Simulation summary

Crystal, Symmetry, System, expt., Theory, Remark, Result
"C2H6 surface species on an MoSi2(112) slab (tetragonal, Si-terminated)", -, -, -, optB88-vdW//rev-vdW-DF2, the same calculation in rev-vdW-DF2 missed its lab check on binding energies, Gibbs free energy change on adsorption (harmonic) at 200 °C and 10 Pa 0.66 eV; Gibbs free energy change on adsorption (harmonic) at 300 °C and 10 Pa 0.84 eV; Gibbs free energy change on adsorption (harmonic) at 400 °C and 10 Pa 1.03 eV
HCl adsorbed on amorphous Ta2O5 with 4.7 OH per nm², -, "coverage 0.79 per nm², intact", -, HSE06-D3//r²SCAN+rVV10, "not checked against measurements; one small patch, and a learned potential made the glass; the surface is metastable, as it has a lower form; at best metastable, as a reacted form is lower in r2SCAN+rVV10", "electronic adsorption energy ΔE_ads, exothermic negative -0.53 eV"
"CF3 adsorbed on hydroxylated monoclinic HfO2(-111), with 2.3 terminal OH and 2.3 bridging OH per nm²", -, "coverage 0.76 per nm², intact", -, HSE06-D3//r²SCAN+rVV10, not checked against measurements; a bond of the surface opens, "electronic adsorption energy ΔE_ads, exothermic negative -1.00 eV"
amorphous In-Ga oxide (In:Ga = 1:1), -, "Ga atom (bonded to 4 O; 3.76 Å from the defect) at interstitial H (charge +1; as a hydroxyl; nearest metals Ga at 2.4 Å, In at 2.7 Å, In at 2.8 Å, Ga at 3.1 Å and Ga at 3.3 Å)", -, LAK on r²SCAN geometries, such values missed their lab check; a learned potential made the glass, C_Q(⁷¹Ga) 8.2 MHz
gas-phase reaction ScCp2(CF3) → ScCp2 + CF3, -, -, -, a collision-limit estimate on ωB97M-V//PBE0-D3(BJ), not checked against measurements, upper limit of log10 k∞ (k∞ in s⁻¹) at 200 °C -17.0; upper limit of log10 k∞ (k∞ in s⁻¹) at 300 °C -10.8; upper limit of log10 k∞ (k∞ in s⁻¹) at 400 °C -6.4
initially bare wurtzite ZnO(10-10) after O → 2 Br substitution of 3.0 O per nm², -, 1.34 nm² cell, -, RPBE//r²SCAN+rVV10, "a rebuilt layer, which a real surface needn't reach", surface-modification-induced change in vacuum level relative to the electrostatic potential at the slab center 0.62 eV
"OH-terminated wz-CoO(0001), 5.7 bridge-bonded OH per nm², a model for cobalt's native oxide", -, "reaction MoCl5 → MoCl4* + Cl* at a full inhibitor layer of butanethiol (bound by BuSH + OH* → C4H9S* + H2O; 5.7 per nm²), 1.40 nm² cell, gas at 10 Pa", -, transition-state theory on r²SCAN+rVV10, "not checked against measurements; a higher saddle may lie on the way; a surface atom is drawn up, over an unknown barrier; from a constrained structure, not a true saddle; its electronic state is in doubt; other bonds change too; the product can fall back, so it assumes a further step that takes 1 s; the top may be a constrained point on the way into the layer; with estimated vibrations", "log10 of the net rate per site in s⁻¹ at 250 °C, ignoring competing reactions -14.3; log10 of the net rate per site in s⁻¹ at 400 °C, ignoring competing reactions -11.2; log10 of the net rate per site in s⁻¹ at 550 °C, ignoring competing reactions -10.7"
PtAl, P213, "interstitial Pt, in an open site, not as a dumbbell, lowest such form found", -, PBEsol + dilute-defect thermodynamics with r²SCAN vibrations, not checked against measurements, log10 of the equilibrium defect concentration per lattice site at 400 °C in the stoichiometric crystal -27.7; base-10 logarithm of the equilibrium number of defects per lattice site at 400 °C in off-stoichiometric material with 0.2 at.% excess aluminum -34.0; base-10 logarithm of the equilibrium number of defects per lattice site at 400 °C in off-stoichiometric material with 0.2 at.% excess platinum -23.4
the reaction MoO2(NH3)Br* → MoO2(NH3)* + Br* on Mo/N-terminated β-Mo2N(001), -, -, -, rev-vdW-DF2, "the barrier may be too low, as DFT didn't follow the whole path", "transition-state Mo–Br bond length for the bond being broken 3.33 angstrom; imaginary frequency of the transition state (magnitude, rigid slab) 43 cm-1; q_Bader(ads) at the TS -1.07 e; zero-point energy correction to the forward activation energy -0.01 eV"
TS of the protolysis MoO2Br2(g) + H2O2(g) → MoO2(OOH)Br(g) + HBr(g), -, singlet path, -, ωB97X-D3(BJ), -, forming H–Br bond length 1.65 angstrom; Mayer bond order of the forming H-Br bond 0.57
COS adsorbed on silicon (100)-(2×1) terminated with one Cl per dimer atom, -, "coverage 0.85 per nm², intact", -, r²SCAN+rVV10, not checked against measurements, "electronic adsorption energy ΔE_ads, exothermic negative -0.17 eV"
S in place of one Ni atom in the top plane of the ferromagnetic Ni(111) surface, -, -, -, BEEF-vdW on rescaled rev-vdW-DF2 geometries, the same calculation in rev-vdW-DF2 missed its lab check on pure metals, "S-for-Ni replacement energy (reservoirs: gaseous H2S minus H2, ferromagnetic bulk Ni) -0.84 eV; energy of the impurity at this site relative to the same kind of site 4.0 Å deep (negative means more stable here) -1.43 eV"
tetragonal dizirconium silicide, I4/mcm, -, "a = 6.612, c = 5.294 Å (CuAl2 type (C16), X-ray diffraction)", PBEsol, -, lattice parameter a 6.5533 angstrom; cell parameter along the c axis 5.2675 angstrom
reaction H3PO4 + Si(OH)3(NHSiF3) → SiF3(NH2) + Si(OH)3(OP(O)(OH)2) in water, -, "undissociated molecules at 1 mol/L in pure water, no explicit solvent", -, ωB97M-V/SMD//B3LYP-D4, checked against only a few measurements, ΔG at 25 °C -37.2 kJ/mol; electronic energy difference ΔEel (products minus reactants) -37.4 kJ/mol
alpha-aluminum trifluoride, -, ruthenium at an interstitial site, -, DD-RSH-CAM, a lower state may be missing; the carriers may be the host's own; a charge may not be stable; the guest may have taken a host atom's site; a further charge may be stable; this method missed its lab check, "maximum stable charge state, q_max 5 e"
Pd substituting for Se in free-standing monolayer 2H-WSe2, -, -, -, dielectric-dependent range-separated hybrid r²SCAN, -, favoured charge state q for EF in the middle of the gap 0.00 e; highest thermodynamically stable charge state 0.00 e; most negative stable charge state -1 e
reaction Al(Me-amd)(C2H5)* → Al(Me-amd)* + C2H5* on Al-terminated RuAl(100), -, "Me-amd: N,N'-dimethylacetamidinate", -, r²SCAN+rVV10//rev-vdW-DF2, this method puts whole depositions too far uphill, reaction energy at infinite separation of the adsorbed species 0.48 eV
Mn-for-Hf substitution in a freestanding 1T-phase HfS2 monolayer, -, -, -, r²SCAN+rVV10 + SOC, such values missed their lab check, (0/−) charge transition level above the VBM 0.97 eV; (0/−) charge transition level below the CBM 0.59 eV; absolute (0/-1) transition level (vacuum level = 0) -5.67 eV; (−/2−) charge transition level above the VBM 1.60 eV; (−/2−) charge transition level below the CBM -0.04 eV; absolute (-1/-2) transition level (vacuum level = 0) -5.04 eV
an interstitial O2 molecule in amorphous InGaZnO4 (cooled at 3 K/ps), -, "at a site beside a void where it rests at charge 0 as a triplet O2 molecule, with O bonded to no metal, and O bonded to no metal, Fermi level at the conduction band minimum, against O2 gas", -, r²SCAN, "a learned potential made the glass; not checked against measurements, and a related check on crystals missed; without dispersion; one site in one model", energy required to form the defect in charge state 0 0.51 eV; energy required to form the defect in charge state -1 0.16 eV; energy required to form the defect in charge state -2 0.25 eV
solid Ga(C7H9N)Cl2H (C7H9N has SMILES Cc1cncc(C)c1), -, "molecular crystal, space group P21/c, 4 formula units per primitive cell", -, PBE0-D4//rev-vdW-DF2, the same calculation in rev-vdW-DF2 missed its lab check on differences between like compounds, energy of sublimation in the static-lattice approximation 122.4 kJ/mol; heat of sublimation at 298 K 116.0 kJ/mol; D4 dispersion correction to the static sublimation energy 101.4 kJ/mol
"dried amorphous SiO2, with strained, exposed Si and 1.4 free OH per nm²", -, "reaction B2H6 → B2H5* + H* (in which further bonds part too, opening one of the surface's Si-O bonds), 1.45 nm² cell, gas at 10 Pa", -, transition-state theory on r²SCAN+rVV10, this method missed its lab check on sticking probabilities; one patch of a glass that a learned potential made; the slab has a lower form, "Arrhenius activation energy Ea with the adsorbed state as initial state, T = 250 °C 0.54 eV; base-10 logarithm of the Arrhenius A factor for reaction from the adsorbed precursor state in s⁻¹ at 250 °C 11.1; log k (base 10, k in s⁻¹) for the surface reaction from the adsorbed state at 250 °C 5.9; log10 of the forward rate per site in s⁻¹ at 250 °C, ignoring the reverse reaction -1.1"
"AlN(10-10), with one NH2 on each top Al and one H on each top N", -, "reaction N-AlCl2* + N2H4 → N-AlCl(NHNH2)* + HCl (co-reactant's ligand exchange; following N-H* + AlCl3 → N-AlCl2* + HCl; the grafted Al is bonded to one N and two NH2 of the surface), 0.93 nm² cell", -, r²SCAN+rVV10, this method missed its lab check on barriers; a higher saddle may lie on the way, "Ea (relative to the adsorbed state) 0.87 eV; ETS relative to separated reactants 0.19 eV; reverse activation energy from an intermediate 0.71 eV; maximum uphill energy along the full pathway through desorption, from any state to any later one 1.96 eV"
gaseous PdF4, -, name: palladium tetrafluoride, -, B2GP-PLYP-D3(BJ)//ωB97X-D3(BJ), not checked against measurements, vertical electron affinity (VEA) 5.55 eV; adiabatic electron affinity 6.03 eV; vertical detachment energy of the anion 6.04 eV
amorphous In-Ga-Zn oxide (In:Ga:Zn = 2:1:1), -, "O atom (neighbours Zn at 1.99 Å (which has 4 O), In at 2.08 Å (5 O), In at 2.08 Å (5 O); 2.75 Å from the defect) at an O vacancy (charge 0; the missing O was bonded to 1 In and 2 Ga; nearest metals Ga at 1.6 Å, Ga at 1.6 Å, In at 2.1 Å, Zn at 3.2 Å and In at 3.2 Å)", -, r²SCAN with a full core hole, such values missed their lab check; a learned potential made the glass, "ΔE_onset (O K-edge XAS, relative to the same atom without the defect) -0.40 eV; shift in the center of gravity of the O K-edge absorption relative to the same atom without the defect -0.20 eV"
gas-phase dissociative ionization e⁻ + GaMe(OH) → Ga(OH) + CH3⁺ + 2 e⁻, -, -, -, CCSD(T)//ωB97X-D3(BJ), not checked against measurements, thermochemical onset at 0 K 10.67 eV
Si substituting for Mo at the Σ3 (111)[1-10] symmetric tilt grain boundary in bcc Mo, -, "one Si atom per 0.17 nm² of boundary, pulled along its normal at 0 K with the lateral lattice held, 30-site bicrystal 4.5 Å across at its narrowest with boundaries 14 Å apart, strain counted from the clean bicrystal's length, tension positive", -, r²SCAN, not fully relaxed, σnn(ε = 12.75%) 18.1 GPa; σnn(ε = 13.5%) 16.2 GPa; σnn(ε = 15%) 18.4 GPa
monoclinic ordered In0.125Al0.875N, Cm, "molybdenum substituting for indium, an ordered alloy", -, DD-RSH-CAM, -, "d_min(Mo–N), q = 0 1.99 angstrom; off-centre displacement of the Mo atom at charge 0 0.17 angstrom; d_min(Mo–N), q = -1 2.05 angstrom; off-centre displacement of the Mo atom at charge -1 0.14 angstrom"
amorphous Ga-Zn oxide (Ga:Zn = 1:5), -, "Zn atom (bonded to 3 O; to 4 O without the defect; 2.75 Å from the defect) at an O vacancy (charge +2; the missing O was bonded to 4 Zn; nearest metals Zn at 2.3 Å, Zn at 2.7 Å, Zn at 2.8 Å, Zn at 3.4 Å and Zn at 3.7 Å)", -, HSE06 on r²SCAN geometries, such values missed their lab check; a learned potential made the glass, ⁶⁷Zn NMR quadrupolar coupling parameter C_Q 56.0 MHz
clean Si0.75Ge0.25(001)-2×1, -, "band of the Si-Si stretch of SiH bonded to two Cl and Si (mixed with the motion of the slab's own bonds; symmetric Si-Cl stretch of Cl bonded to Si; one mode per cell) at the reacting site after the step SiH2Cl2(g) → SiHCl2* + H* (at the two atoms of one dimer (bare Si and bare Si)), 2.4 nm² cell", -, r²SCAN+rVV10, the product may have lower forms, ν̃_harm 448 cm-1
SiH adsorbed on Co/Si-terminated CoSi2(110), -, 1.21 nm² cell, -, RPBE//rev-vdW-DF2, not checked against measurements, "integral formation energy per adsorbate at 0.8 nm⁻², SiH4(g)/H2(g) references -0.63 eV; integral formation energy per adsorbate at 2.5 nm⁻², SiH4(g)/H2(g) references -0.53 eV; integral formation energy per adsorbate at 4.9 nm⁻², SiH4(g)/H2(g) references -0.51 eV; integral formation energy per adsorbate at 7.4 nm⁻², SiH4(g)/H2(g) references -0.49 eV; integral formation energy per adsorbate at 9.9 nm⁻², SiH4(g)/H2(g) references -0.42 eV; integral formation energy per adsorbate at 10.7 nm⁻², SiH4(g)/H2(g) references -0.35 eV"
amorphous MoO3 with 4.1 × 10¹⁴ OH/cm² (model of Mo native oxide), -, "full inhibitor layer of trimethoxy(propyl)silane (bound by Si(nPr)(OMe)3 → SiC5H13O2* + CH3O*), 1.46 nm² cell, 1.4 molecules per nm²", -, rev-vdW-DF2//r²SCAN+rVV10, r2SCAN+rVV10 missed its lab check on layers' densities and losses; not fully relaxed; one patch of a glass that a learned potential made; the reference surface relaxed to a lower form, mean reaction energy per molecule -0.97 eV; reaction energy of putting back the most weakly held molecule -1.15 eV
gaseous SnCl(OH), -, name: chloro(hydroxo)tin, -, ωB97X-D3(BJ), -, Hirshfeld charge on Sn 0.52 e; Hirshfeld charge on Cl -0.28 e; charge on the hydroxy group from Hirshfeld population analysis -0.24 e